Calculated properties

Task: estimate the transition-state theory on optB88-vdW//r2SCAN+rVV10 result for the reaction MoO2Cl2 → MoO2Cl* + Cl* on bare CoSi2(111), ending in a Si-Co-Si trilayer (1.10 nm² cell, gas at 10 Pa) (remark: r2SCAN+rVV10 missed its lab check on sticking probabilities; a higher saddle may lie on the way; other bonds change too).
Answer: log10 of the reverse rate constant in s⁻¹ (250 °C) 12.4

Task: estimate the optB86b-vdW on r2SCAN geometries result for lithium incorporated on the tungsten sublattice (LiW) in hexagonal tungsten monocarbide (WC) in P-6m2, #187 (remark: not checked against measurements).
Answer: solution energy (against bulk Li and bulk W) 4.24 eV

Q: What does LAK on r2SCAN geometries give for an In atom (bonded to 7 O; 3.86 Å from the defect) at interstitial H (charge -1; as H on metal; nearest metals Zn at 1.6 Å, Zn at 1.9 Å, Zn at 2.1 Å, Zn at 2.3 Å and Zn at 3.0 Å) in amorphous In-Ga-Zn oxide (In:Ga:Zn = 2:1:3) (remark: such values missed their lab check, which had only other elements; a learned potential made the glass; usually not the lowest form at this charge)?
A: The quadrupole coupling C_Q of ¹¹⁵In is 198 MHz.

Task: estimate the r2SCAN result for a Zn atom (bonded to 4 O; 3.50 Å from the defect) at an O vacancy (charge 0; the missing O was bonded to 2 In and 2 Zn; nearest metals Zn at 1.6 Å, Zn at 1.8 Å, In at 1.9 Å, In at 2.8 Å and Zn at 2.9 Å) in amorphous In-Zn mixed oxide with a molar In-to-Zn ratio of 1:3 (remark: not checked against measurements; a learned potential made the glass; with the core hole its sign may differ).
Answer: initial-state Zn 1s binding-energy shift (relative to its element's mean in the defect-free film) 0.30 eV and initial-state Zn 1s binding-energy shift (relative to the same atom without the defect) -0.02 eV